Simulation summary

With PBE, we obtain for tetragonal HgMn [P4/mmm] (at the lattice parameters of PdHg) an elastic constant C11 of 115.3 GPa, an elastic constant C12 of 52.58 GPa, an elastic constant C13 of 78.23 GPa, an elastic constant C33 of 102.8 GPa, an elastic constant C44 of 44.88 GPa and a Poisson's ratio (Voigt–Reuss–Hill average) of 0.348. With PET-OMat-S (machine-learned potential), we obtain for tetragonal AuGaSn [I4mm] an elastic constant C11 of 63.09 GPa, an elastic constant C12 of 53.25 GPa, an elastic constant C13 of 56.14 GPa, an elastic constant C33 of 78.92 GPa and an elastic constant C44 of -1.04 GPa. With rigid-ion Morse (force field), we obtain for tetragonal Al2O6SrTi [P4/mmm] an elastic constant C11 of 207.1 GPa, an elastic constant C12 of 224.1 GPa, an elastic constant C13 of 131.5 GPa, an elastic constant C33 of 314.6 GPa and an elastic constant C44 of 36.40 GPa. Calculations on cubic AgLiO [F-43m] with MACE-MPA-0 (machine-learned potential) yield an elastic constant C11 of 124.3 GPa, an elastic constant C12 of 47.31 GPa and an elastic constant C44 of -155.3 GPa. With r2SCAN, we obtain for cubic Na2O [Pn-3m] an elastic constant C11 of 28.22 GPa, an elastic constant C12 of 33.95 GPa and an elastic constant C44 of 15.62 GPa. With MACE-MPA-0 (machine-learned potential), we obtain for tetragonal Si2V2Zr [I4/mmm] an elastic constant C11 of 140.9 GPa, an elastic constant C12 of 152.8 GPa, an elastic constant C13 of 88.56 GPa, an elastic constant C33 of 264.5 GPa and an elastic constant C44 of 96.70 GPa. Calculations on tetragonal O2Ti [P42/nmc] with PBEsol (remark: doubtful: the cell is unstable against strain in DFT) yield an elastic constant C11 of 289.4 GPa, an elastic constant C12 of 337.6 GPa, an elastic constant C13 of 65.76 GPa, an elastic constant C33 of 182.2 GPa and an elastic constant C44 of -168.0 GPa. With CHGNet 0.3.0 (machine-learned potential), we obtain for austenite (Fe) (remark: not the ground state) an elastic constant C11 of 31.51 GPa, an elastic constant C12 of 53.11 GPa and an elastic constant C44 of 67.37 GPa. Experiment gives it a C11 of 154 GPa (γ (fcc), single crystal, 1428 K, adiabatic, approximate), a C12 of 122 GPa (γ (fcc), single crystal, 1428 K, adiabatic, approximate) and a C44 of 77 GPa (fcc, 1428 K). With SevenNet-l3i5 (machine-learned potential), we obtain for tetragonal CoFe3NiPt [P4mm] an elastic constant C11 of 185.8 GPa, an elastic constant C12 of 209.9 GPa, an elastic constant C13 of 160.3 GPa, an elastic constant C33 of 295.0 GPa and an elastic constant C44 of 92.50 GPa. Calculations on trigonal AlGe2SbTe5 [P3m1] with LDA (remark: doubtful) yield an elastic constant C11 of 30.72 GPa, an elastic constant C12 of 92.70 GPa, an elastic constant C13 of 28.60 GPa, an elastic constant C33 of 57.59 GPa and an elastic constant C44 of -126.0 GPa. Calculations on rhombohedral GeLi2Te6W [R3] with PET-MAD-S 1.6 (machine-learned potential) yield an elastic constant C11 of 47.95 GPa, an elastic constant C12 of 25.33 GPa, an elastic constant C13 of 32.27 GPa, an elastic constant C33 of 38.78 GPa and an elastic constant C44 of -79.21 GPa. With PET-OMat-S (machine-learned potential), we obtain for trigonal AuBiS2 [P3m1] an elastic constant C11 of 43.94 GPa, an elastic constant C12 of 73.02 GPa, an elastic constant C13 of 19.36 GPa, an elastic constant C33 of 28.74 GPa and an elastic constant C44 of -0.04 GPa. With MACE-MPA-0 (machine-learned potential), we obtain for cubic CoRu7 [Im-3m] an elastic constant C11 of 57.51 GPa, an elastic constant C12 of 309.9 GPa and an elastic constant C44 of 153.0 GPa. With PET-MAD-S 1.6 (machine-learned potential), we obtain for B1-MoN [Fm-3m] (remark: doubtful: the cell is unstable against strain in DFT) an elastic constant C11 of 516.5 GPa, an elastic constant C12 of 156.0 GPa and an elastic constant C44 of -53.47 GPa. Calculations on cubic perovskite PbMoO3 [Pm-3m] with SevenNet-0 (machine-learned potential) yield an elastic constant C11 of 129.7 GPa, an elastic constant C12 of 168.5 GPa and an elastic constant C44 of 25.57 GPa. Calculations on PtZnGe2 [P-3m1] with SevenNet-0 (machine-learned potential) yield an elastic constant C11 of 64.56 GPa, an elastic constant C12 of 61.27 GPa, an elastic constant C13 of 34.11 GPa, an elastic constant C33 of 179.8 GPa and an elastic constant C44 of -6.98 GPa. With MACE-MPA-0+D3(BJ) (machine-learned potential), we obtain for tetragonal Br2H2K2Sr [P4/mmm] an elastic constant C11 of 37.41 GPa, an elastic constant C12 of 6.60 GPa, an elastic constant C13 of -2.28 GPa, an elastic constant C33 of 6.07 GPa and an elastic constant C44 of -4.33 GPa. Calculations on trigonal O3ScY [P3m1] with MACE-MPA-0 (machine-learned potential) (remark: doubtful: the cell is unstable against strain in DFT) yield an elastic constant C11 of 230.0 GPa, an elastic constant C12 of 131.8 GPa, an elastic constant C13 of 93.54 GPa, an elastic constant C33 of 160.9 GPa and an elastic constant C44 of 76.29 GPa. Calculations on hexagonal GaP3Sb2 [P-6m2] with MACE-MPA-0 (machine-learned potential) yield an elastic constant C11 of 41.74 GPa, an elastic constant C12 of 59.03 GPa, an elastic constant C13 of 24.93 GPa, an elastic constant C33 of 64.96 GPa and an elastic constant C44 of 12.56 GPa. With SevenNet-l3i5 (machine-learned potential), we obtain for trigonal LaO6ScY2 [P3m1] an elastic constant C11 of 199.7 GPa, an elastic constant C12 of 158.4 GPa, an elastic constant C13 of 96.86 GPa, an elastic constant C33 of 156.8 GPa and an elastic constant C44 of 63.84 GPa. With LDA, we obtain for CdAl2SnO6 [P-6m2] (remark: doubtful: the cell is unstable against strain in DFT) an elastic constant C11 of -161.6 GPa, an elastic constant C12 of 651.0 GPa, an elastic constant C13 of 77.07 GPa, an elastic constant C33 of 154.0 GPa and an elastic constant C44 of 24.51 GPa. Calculations on tetragonal GeHfO4 [P-4m2] with PBE (remark: doubtful: the cell is unstable against strain in DFT) yield an elastic constant C11 of 238.2 GPa, an elastic constant C12 of 253.2 GPa, an elastic constant C13 of 72.19 GPa, an elastic constant C33 of 175.1 GPa and an elastic constant C44 of -2627 GPa. With SevenNet-l3i5 (machine-learned potential), we obtain for rhombohedral AlCu6Pt [R-3m] an elastic constant C11 of 224.9 GPa, an elastic constant C12 of 127.0 GPa, an elastic constant C13 of 83.27 GPa, an elastic constant C33 of 233.8 GPa and an elastic constant C44 of 20.62 GPa. Calculations on hexagonal Ag2Li [P6/mmm] with PET-OMat-S (machine-learned potential) yield an elastic constant C11 of 84.78 GPa, an elastic constant C12 of 73.40 GPa, an elastic constant C13 of 15.78 GPa, an elastic constant C33 of 126.4 GPa and an elastic constant C44 of -0.89 GPa.